With PBEsol on r2SCAN geometries, we obtain for Ni in solid solution in trigonal Nb2N [P-31m] (rich limits from the elemental reference phases or the onset of spontaneous vacancy formation, neglecting secondary compound phases) (remark: the same calculation in r2SCAN missed its lab check) a Q (V_Nb mechanism, equilibrium, Nb-rich, from the most stable site) of 5.77 eV and an equilibrium E_a for Nb-vacancy-assisted diffusion from the ground-state site, N-rich of 4.14 eV.

With optB86b-vdW on r2SCAN geometries, we obtain for Mo in solid solution in hexagonal NbN [P-6m2] (rich limits from the elemental reference phases or the onset of spontaneous vacancy formation, neglecting secondary compound phases) (remark: the same calculation in r2SCAN missed its lab check) a Q (V_Nb mechanism, equilibrium, Nb-rich, from the most stable site) of 6.85 eV and an equilibrium E_a for Nb-vacancy-assisted diffusion from the ground-state site, N-rich of 4.18 eV.

Calculations on Cu in solid solution in cubic NbC [Fm-3m] (rich limits from the elemental reference phases or the onset of spontaneous vacancy formation, neglecting secondary compound phases) with r2SCAN (remark: this method missed its lab check; this route is in doubt) yield a Q (V_Nb mechanism, equilibrium, Nb-rich, from the most stable site) of 7.40 eV, an equilibrium E_a for C-vacancy-assisted diffusion from the ground-state site, Nb-rich of 2.69 eV, an equilibrium E_a for Nb-vacancy-assisted diffusion from the ground-state site, C-rich of 7.21 eV and a Q (V_C mechanism, equilibrium, C-rich, from the most stable site) of 2.75 eV.